Computed values

Task: estimate the r²SCAN result for trigonal lanthanum silver cadmium arsenide LaAgCdAs<sub>2</sub> (P3m1, #156).
Answer: CBM effective mass 0.16 m₀

Q: What does GGA-PBEsol give for tetragonal PbNbNO<sub>2</sub> (I4cm, #108) (remark: doubtful)?
A: The CBM effective mass is 0.60 m₀.

Task: estimate the r²SCAN result for rhombohedral ordered AlP<sub>0.4</sub>As<sub>0.2</sub>Sb<sub>0.4</sub> (R3m, #160).
Answer: CBM effective mass 0.35 m₀

Task: estimate the r²SCAN result for monoclinic Cd<sub>6</sub>TeS<sub>4</sub>Se (Cm, #8).
Answer: CBM effective mass 0.13 m₀

Task: estimate the r2SCAN-L result for rhombohedral ordered In<sub>0.75</sub>Ga<sub>0.25</sub>P<sub>0.75</sub>Sb<sub>0.25</sub> (R3m, #160).
Answer: CBM effective mass 0.05 m₀

Task: estimate the MS-B86bl result for tetragonal K<sub>2</sub>MgGeS<sub>4</sub> (I-42m, #121).
Answer: CBM effective mass 0.90 m₀

Task: estimate the optB88-vdW result for rhombohedral LaAgSeTe (R-3m, #166).
Answer: CBM effective mass 0.45 m₀

Q: What does mBEEF give for trigonal PbSi<sub>5</sub>C<sub>6</sub> (P31m, #157)?
A: The CBM effective mass is 0.76 m₀.

Q: What does LDA give for RbK2H2F (I4/mmm)?
A: The CBM effective mass is 1.24 m₀.

Task: estimate the MGGAC result for rhombohedral Ca<sub>2</sub>CuO<sub>2</sub>I (R-3m, #166).
Answer: CBM effective mass 1.01 m₀

Q: What does GGA-PBEsol give for trigonal potassium lithium zinc oxide KLiZnO<sub>2</sub> (P3m1, #156)?
A: The CBM effective mass is 0.31 m₀.

Task: estimate the vdW-DF3-opt2 result for cubic ordered MgTe<sub>0.25</sub>S<sub>0.75</sub> (P-43m, #215).
Answer: CBM effective mass 0.29 m₀

Task: estimate the GGA-PBEsol result for Na2ZnSnSeS3 (Cm).
Answer: CBM effective mass 0.22 m₀

Q: What does GGA-PBEsol give for rhombohedral rubidium rhodium selenide RbRhSe<sub>2</sub> (R3m, #160)?
A: The CBM effective mass is 0.31 m₀.

Task: estimate the HSE result for rhombohedral Y<sub>2</sub>Se<sub>3</sub> (diyttrium triselenide) (R-3c, #167).
Answer: CBM effective mass 0.82 m₀

Q: What does GGA-PBEsol give for tetragonal Ba<sub>3</sub>STe<sub>2</sub> (I4/mmm, #139)?
A: The CBM effective mass is 0.36 m₀.

Q: What does HSE give for monoclinic Rb<sub>2</sub>LaBiTe<sub>2</sub>S<sub>2</sub> (P2/m, #10)?
A: The CBM effective mass is 0.24 m₀.

Task: estimate the r²SCAN result for rhombohedral lithium mercury antimonide Li<sub>4</sub>HgSb<sub>2</sub> (R-3m, #166) (remark: doubtful).
Answer: CBM effective mass 0.38 m₀

Q: What does r2SCAN+D3(BJ) give for rhombohedral SrBaNBr (R-3m, #166)?
A: The CBM effective mass is 0.57 m₀.

Task: estimate the GGA-PBEsol result for triclinic ordered Cs<sub>0.75</sub>K<sub>0.25</sub>LiO (P1, #1).
Answer: CBM effective mass 0.45 m₀

Task: estimate the GGA-PBEsol result for LiNbO3-type magnesium titanium trioxide.
Answer: CBM effective mass 1.81 m₀

Q: What does WC give for Lu2SSeH2 (P-3m1)?
A: The CBM effective mass is 0.27 m₀.

Q: What does r²SCAN give for orthorhombic rubidium gold selenide RbAuSe (Cmcm, #63)?
A: The CBM effective mass is 0.41 m₀.

Task: estimate the WC result for Rb2TaSCl5 (I4mm) (remark: doubtful).
Answer: CBM effective mass 1.80 m₀